DFT results

* Hf3Rh (Cmcm): r2SCAN+SOC DOS near EF (about ±0.2 eV) 0.889 states/eV per atom
* Ge2N2O (Imm2), +2% biaxial strain in the (100) plane, other dimensions held: DFT (PBEsol) low-frequency dielectric constant 8.0
* Cu2InAlO4 (#10), P = 4.5 GPa: DFT (PBEsol) lattice parameter a 5.349 Å, lattice constant b 3.018 Å, c-axis lattice parameter 5.940 Å, density 6.053 g/cm^3, mean nearest-neighbour distance 1.870 Å, d_min(O–first shell) 1.817 Å
* C4Cl3CoO4Si (#146): r2SCAN+rVV10 heat of formation -0.94 eV per atom
* Ti2N2Te (P-3m1): TM theoretical band gap 0.00 eV
* C3H5NTe2 (#2): r2SCAN+rVV10 (remark: doubtful: it includes the strain energy of another functional's geometry) heat of formation 0.09 eV per atom
* Zn2SeO (P-4m2): DFT (PBEsol) (remark: doubtful) reciprocal of the direction-averaged inverse hole effective mass 0.631 m₀
* MnSb4Se7 (#12), parallel magnetic moments: DFT (LDA) magnetic moment per atom 0.41 μB/atom
* Ge3Sc2Se3Te3 (#160): r2SCAN+rVV10 cell volume per atom 26.7 Å³ per atom
* Hf2W2C3 (C2/m): DFT (PBEsol) cell volume per atom 12.5 Å³ per atom
* BaPbMnO4 (#42), using the BaCaMnO4 cell parameters: PBEsol+DMFT highest long-lived on-site d-electron moment in the paramagnetic (PM) phase 2.903 μB, largest instantaneous d-shell magnetic moment 3.106 μB
* TiPt3Ag2 (#65): EAM (force field) (remark: doubtful: it relaxed to a cell whose proportions differ from the given one's by over 8%) lowest zone-center optical phonon frequency (negative if imaginary) 84.83 cm^-1